a-S67Sb33 by r2SCAN (remark: a learned potential made the glass) => static dielectric constant 17.7
a-HfO2-SiO2-ZrO2-Al2O3 (25.4 mol% SiO2, 24.3 mol% ZrO2 and 5.8 mol% Al2O3, balance HfO2) by r2SCAN (remark: a learned potential made the glass) => static dielectric constant 14.0
amorphous Ge21S62Te17 by r2SCAN (remark: a learned potential made the glass) => static dielectric constant 8.15
amorphous SiYBOx (Si:Y:B = 77:18:5) by r2SCAN (remark: a learned potential made the glass) => static dielectric constant 5.86
a-ZrO2-SiO2-Sc2O3 (42.1 mol% SiO2 and 5.3 mol% Sc2O3, balance ZrO2) by r2SCAN (remark: a learned potential made the glass) => static dielectric constant 13.9
amorphous Zn53Sn39Zr8 oxide by r2SCAN (remark: a learned potential made the glass) => static dielectric constant 14.8
a-Al2O3-MgO-P2O5 (30.5 mol% MgO and 11.9 mol% P2O5, balance Al2O3) by r2SCAN (remark: a learned potential made the glass) => static dielectric constant 7.97
a-ZrO2-GeO2-BaO (30 mol% GeO2 and 23 mol% BaO, balance ZrO2) by r2SCAN (remark: a learned potential made the glass) => static dielectric constant 15.3
a-Ta2O5-TiO2 (34.2 mol% Ta2O5, balance TiO2) by r2SCAN (remark: a learned potential made the glass) => static dielectric constant 23.1
amorphous Na2O/ZnO-doped SiO2 (17.6 mol% Na2O and 5.9 mol% ZnO) by r2SCAN (remark: a learned potential made the glass) => static dielectric constant 5.44
amorphous Ta2O5-doped ZrO2 (17 mol% Ta2O5) by r2SCAN (remark: a learned potential made the glass) => static dielectric constant 20.6
a-HfO2-Ta2O5-TiO2 (22 mol% Ta2O5 and 13.4 mol% TiO2, balance HfO2) by r2SCAN (remark: a learned potential made the glass) => static dielectric constant 20.1
a-Hf0.95Ti0.05O2 by r2SCAN (remark: a learned potential made the glass) => static dielectric constant 18.8
a-ZrO2-Y2O3 (28.2 mol% Y2O3, balance ZrO2) by r2SCAN (remark: a learned potential made the glass) => static dielectric constant 21.2
a-As48Ga8In7Se37 by r2SCAN (remark: a learned potential made the glass) => static dielectric constant 16.1
a-In2O3-ZnO-MgO (36.1 mol% In2O3 and 15 mol% MgO, balance ZnO) by r2SCAN (remark: a learned potential made the glass) => static dielectric constant 14.2
a-Ta2O5-SiO2-Al2O3-TiO2 (32.6 mol% Ta2O5, 15.6 mol% Al2O3 and 8.9 mol% TiO2, balance SiO2) by r2SCAN (remark: a learned potential made the glass) => static dielectric constant 9.90
amorphous Si57Mg43 oxide by r2SCAN (remark: a learned potential made the glass) => static dielectric constant 6.45
a-GeO2-PbO-TeO2 (32 mol% GeO2 and 31 mol% PbO, balance TeO2) by r2SCAN (remark: a learned potential made the glass) => static dielectric constant 16.4
amorphous Hf64Sc22Al14 oxide by r2SCAN (remark: a learned potential made the glass) => static dielectric constant 19.0
a-Zn0.8W0.2O1.4 by r2SCAN (remark: a learned potential made the glass) => static dielectric constant 13.1
a-La2O3-Al2O3-GeO2-Nb2O5 (29.1 mol% GeO2, 25.6 mol% Al2O3 and 12.8 mol% Nb2O5, balance La2O3) by r2SCAN (remark: a learned potential made the glass) => static dielectric constant 17.0
amorphous Si62Na31Ti7 oxide by r2SCAN (remark: a learned potential made the glass) => static dielectric constant 5.90
amorphous Si29As20Se51 by r2SCAN (remark: a learned potential made the glass) => static dielectric constant 7.40